Calculated properties

Compound & Symmetry & System & Functional & Remark & Result \\
\hline
amorphous SiO2 film surface with an areal OH density of 4.1/nm² & - & reaction C7H18NO2Si* + H* → C3H9N + C4H10O2Si* at a full inhibitor layer of (3-aminopropyl)triethoxysilane (bound by APTES + H* → SiC7H18NO2* + C2H6O; 1.4 per nm²), slab cell with a surface area of 1.45 nm² & transition-state theory on optB88-vdW//r2SCAN+rVV10 & r2SCAN+rVV10 missed its lab check on layers' densities and losses; a higher saddle may lie on the way; one patch of a glass that a learned potential made; the saddle covers only part of the step; the slab has a lower form & log10 of the net rate per site in s⁻¹, ignoring competing reactions (150 °C) -15.2; log10 of the net rate per site in s⁻¹, ignoring competing reactions (250 °C) -9.6; log10 of the net rate per site in s⁻¹, ignoring competing reactions (350 °C) -5.8; log10 of the net rate per site in s⁻¹, ignoring competing reactions (450 °C) -3.0 \\
monoclinic hafnium(IV) oxide & P21/c, monoclinic & In_Hf-Vac_O pair, charge -2, spin 1/2, on the O site with 3 Hf at a mean 2.08 Å, about C1 symmetry, nucleus: In with 3 O at 2.17 to 2.36 Å, part of the defect, 3.06 Å from the atom with the most spin & PBEsol on HSE06 geometries & - & net spin on the atom (in its Voronoi cell) 0.048 electrons \\
the reaction AlH3Cl* + Cu* → AlH2Cl* + CuH* on Cu(111) & - & - & RPBE//rev-vdW-DF2 & the saddle is only one stage's, and another may be higher; DFT didn't follow the whole path & activation barrier from the separately adsorbed reactants 0.32 eV \\
Ga2O3 in the amorphous state & - & O atom (neighbours Ga at 1.85 Å (which has 4 O), Ga at 1.89 Å (5 O), Ga at 1.91 Å (3 O); 3.06 Å from the defect) at an O vacancy (charge +1; the missing O was bonded to 3 Ga; nearest metals Ga at 1.8 Å, Ga at 2.1 Å, Ga at 3.0 Å, Ga at 3.2 Å and Ga at 3.3 Å) & HSE06 on r2SCAN geometries & a learned potential made the glass; this form is never the stable one in HSE06 & net s spin on the atom (in its PAW sphere) 0.008 electrons; net p spin on the atom (in its PAW sphere) 0.065 electrons \\
transition structure for gas-phase silyl-group transfer between WOF4 and SiH4 to form WO(SiH3)F3 and HF & - & singlet PES & ωB97X-V & - & magnitude of the imaginary frequency 1150 cm-1; W-H distance (additional bond between the two reactants) 1.99 Å; W-H Mayer bond order (additional bond between the two reactants) 0.19; total Hirshfeld charge on the first reactant's atoms -0.14 e \\
solid Ga(CH5N)H3 (CH5N has SMILES CN) & - & molecular crystal, space group C2/c, 4 formula units per primitive cell & rev-vdW-DF2 & this method missed its lab check on differences between like compounds; this functional's sublimation energies depend on the pseudopotentials & static sublimation energy (no vibrations) 79.3 kJ/mol; sublimation enthalpy at 298 K 74.1 kJ/mol; energy to separate the crystal into unrelaxed molecules 88.4 kJ/mol; energy change of a free molecule on relaxing from its shape in the crystal -9.1 kJ/mol \\
Ruddlesden-Popper Sr2TiO4 with 1 K for Sr and 1 Ta for Ti in 4 formula units & - & lowest arrangement found, stress-free, space group Pmm2, the ideal Ruddlesden-Popper cell's axes a ≤ b, single domain at 0 K and fixed strain & DFT (LDA) & the same calculation in r2SCAN+rVV10 missed its lab check & lowest principal static permittivity 16.5; middle principal static permittivity 87.8; highest principal static permittivity 92.1 \\
first intermediate in the aqueous cleavage of the Si-N bond of Si(NH2)3-NHBH2 (a cluster model of SiBN) by water & - & 3 further explicit waters, in pure water, associative path; at this point: adduct & ωB97M-V/SMD//B3LYP-D4 & - & Si-N Wiberg bond order (bond to the leaving group) 0.59; intrinsic atomic orbital charge on the central Si 1.74 e; intrinsic atomic orbital charge on the leaving N -0.92 e; Si-O Wiberg bond order (new bond) 0.68 \\
2H-molybdenum(IV) telluride & P63/mmc, hexagonal & F_i & DD-RSH-CAM & a lower state may be missing; this method missed its lab check & transition level above valence band (+1/-1) 0.24 eV; transition level below conduction band (+1/-1) 0.90 eV \\
amorphous InGaZnO_x (In/Ga/Zn molar ratio 3/1/1) & - & O atom (neighbours Ga at 1.85 Å (which has 4 O), In at 2.15 Å (6 O), In at 2.18 Å (6 O); 3.21 Å from the defect) at an O vacancy (charge 0; the missing O was bonded to 2 In and 1 Ga; nearest metals Ga at 1.6 Å, In at 1.9 Å, In at 2.6 Å, In at 3.5 Å and In at 3.7 Å) & LAK on r2SCAN geometries & such values missed their lab check; a learned potential made the glass; it may ionize in a larger cell & quadrupole coupling C_Q of ¹⁷O 2.94 MHz; field-gradient asymmetry η 0.80 \\
water attack on cluster-modeled SiO2 (Si(OH)3-OSiH3) with Si-O bond rupture in aqueous solution & - & in neat water with 3 additional explicit waters, associative route & ωB97M-V/SMD//B3LYP-D4 & this method missed its lab check; the change with temperature is unreliable & Gibbs energy barrier at 80 °C (largest rise from the reactants or any minimum reached first) 96.6 kJ/mol; log10 of the Eyring rate per bond in s⁻¹ (80 °C, in pure water) -1.4; Gibbs energy barrier at 160 °C (largest rise from the reactants or any minimum reached first) 112.8 kJ/mol; log10 of the Eyring rate per bond in s⁻¹ (160 °C, in pure water) -0.6 \\
one Sc atom on free-standing monolayer h-BN with a single B vacancy whose 3 rim atoms are replaced by O & - & relaxed adsorption geometry & r2SCAN+rVV10 & - & Bader charge of Sc 1.33 e; Hirshfeld moment of Sc 0.80 μB; net spin moment 1 μB; shortest Sc-O distance 1.92 Å; shortest Sc-B distance 2.35 Å \\
wurtzite gallium mononitride & - & Rh_i, M_tot = 1 μ_B at q = +2, M_tot = 2 μ_B at q = +1 & DFT (r2SCAN) & such values missed their lab check & emission width at 0 K (electron capture at charge +2) 0.40 eV \\
Mo (110), bare & - & reaction MoOF4 → MoF4* + O*, slab cell with a surface area of 1.12 nm² & RPBE//r2SCAN+rVV10 & not checked against measurements; a structure isn't fully relaxed & reaction energy (from the separated reactants to the adsorbed products) -2.66 eV \\
alpha-aluminum(III) oxide & R-3c, rhombohedral & Se_O, net spin 1 μB at charge +3 and 0 μB at charge +2, in a metastable form at charge +3 and +2 & DFT (r2SCAN) & one charge is never the lowest (negative U); such values missed their lab check & relaxation energy (charge +3, from the geometry of charge +2) 1.72 eV; relaxation energy (charge +2, from the geometry of charge +3) 2.27 eV \\
2H-WS2 (space group P63/mmc) doped with 2.3×10²¹ cm⁻³ phosphorus occupying 6.25% of the sulfur sites & - & charge-neutral periodic doped supercell of the layered bulk, at the pristine r2SCAN+rVV10 lattice parameters & r2SCAN+rVV10 & not checked against measurements & mean linear lattice strain if the cell were freed -0.275 %; lattice strain along c if the cell were freed -1.645 %; lattice strain perpendicular to c if the cell were freed 0.410 %; linear lattice strain per dopant density -1.20 Å³; theoretical change in the band gap from the dopants' lattice strain alone -0.091 eV \\
CH2NH* → CH2* + NH* on Al/Ni-terminated NiAl(110) & - & - & rev-vdW-DF2 & - & C-N distance in the transition state (breaking bond) 2.31 Å; magnitude of the transition state's imaginary frequency (rigid slab) 225 cm-1; net Bader charge on the adsorbate in the transition state -1.49 e; zero-point correction to the forward barrier -0.13 eV \\
gaseous SiHBr & - & name: bromosilylene & ωB97M-V//ωB97X-D3(BJ) & - & Si 3p share of the orbital emptied by vertical ionization 35 %; Br 4p share of the orbital emptied by vertical ionization 27 %; Si 3s share of the orbital emptied by vertical ionization 21 %; H 1s share of the orbital emptied by vertical ionization 14 %; root-mean-square radius of the orbital emptied by vertical ionization 1.8 Å \\
amorphous phase of InGaZnO4 (270 K/ps quench) & - & O atom (bonded to 3 In and 1 Ga at 1.84 to 2.56 Å), pristine structure from quench run 1 & r2SCAN with semicore states & such values missed their lab check; a learned potential made the glass & quadrupole coupling C_Q of ¹⁷O 2.66 MHz \\
interstitial oxygen in a monoclinic HfO2(001) stack between TaN(001) electrodes & - & distance to the outermost electrode plane 1.9 Å, interface 1, sheet density 7.5×10¹³ cm⁻² & DFT (r2SCAN) & one site in one model; the defect moves or rebonds away from this site & number of Bader electrons that the electrode gains from the defect -0.01; length of the O atom's shortest bond, to Hf 2 Å; Bader charge of the O atom -1.30 e \\
zirconium trialuminide (Al3Zr) & Pm-3m, cubic & Al_i & RPBE + dilute-defect thermodynamics & not checked against measurements & effective formation energy at low temperature (stoichiometric crystal) 3.32 eV \\
gaseous SiCl2(AsH3)⁺ & - & doublet, cation of: (arsine)dichlorosilicon & ωB97X-D3(BJ) & - & Si-Cl distance (center to ligand) 2.005 Å; Si-As distance 2.406 Å; As-Si-Cl angle 103 degrees; Cl-Si-Cl angle 115 degrees \\
N-incorporated SiO2 on the polar surfaces of 4H-SiC & - & Si atom (bonded to 1 O at 1.65 Å and 3 C at 1.87 to 1.88 Å; 0.7 Å into the 4H-SiC from the interface at the Si face (0001) of 4H-SiC) in a stack & PBEsol ΔSCF on HSE06 geometries & atoms' shifts narrowly missed their lab check; one small model of the interface; the frozen core made Si's shifts 12% too large in test molecules & core-level Si 2p binding-energy shift (relative to the mean line inside the 4H-SiC) 0.45 eV; initial-state part of the Si 2p shift (relative to the mean line inside the 4H-SiC) 0.15 eV; final-state (screening) part of the Si 2p shift (relative to the mean line inside the 4H-SiC) 0.30 eV \\
gas-phase dissociative electron attachment e⁻ + TiCl3(SMe) → TiCl2(SMe)⁻ + Cl & - & - & r2SCAN-D4//ωB97X-D3(BJ) & not checked against measurements & thermochemical threshold energy at 0 K 2.65 eV \\